DFT results

Within HSE06@PBE, matlockite-type BaFCl (at 1 GPa) is found to have a theoretical lowest direct band-gap energy E_dir of 6.838 eV.
Within DFT (PBE), tetragonal Pb₂GaNbO₆ (P4/mmm) is found to have a hole effective mass mh* harmonically averaged over directions of 0.510 m_e.
Mo4SSe7 (P3m1) (-1.6% biaxial strain in the (0001) plane) was studied in GFN1-xTB (tight binding) (remark: doubtful: it relaxed to a cell whose proportions differ from the given one's by over 8%), where its me* equals 0.95 m_e.
rhombohedral LiSbTe₂ (R3̄m) ((0001) plane strained biaxially by -3%) was studied in LAK, where its theoretical lowest direct band-gap energy E_dir equals 1.210 eV.